Computed values

Within ωB97M-V/SMD//B3LYP-D4 with no outer waters, [Cu(C₂H₄N₄)(H₂O)₅]²⁺ dissolved in water (octahedral, doublet, ligand bound by 1 ring N, protonated at ring N; ligand, in any protonation state: 3-amino-1,2,4-triazole) is found to have an IAO charge on Cu of 1.44 e, an intrinsic atomic orbital charge on the 3-amino-1,2,4-triazole ligand of 0.15 e, a mean IAO partial charge on the H₂O ligands of 0.08 e, a q_IAO(most positive H) of 0.440 e and a Cu atomic spin density of 0.78.